DFT results

## Cr5B2P (I4/mcm)
r2SCAN meta-GGA results
critical shear strain γc at peak stress: 20 %
theoretical shear strength of the (001) planes in the a direction: 21.4 GPa

## tetragonal NiCaSi3 (I4mm)
r2SCAN meta-GGA results
critical shear strain γc at peak stress: 22 %
theoretical shear strength of the (001) planes in the a direction: 12.96 GPa

## hexagonal GaNb3C2 (P63/mmc)
r2SCAN meta-GGA results
critical shear strain γc at peak stress: 11 %
theoretical shear strength of the (001) planes in the a direction: 12.73 GPa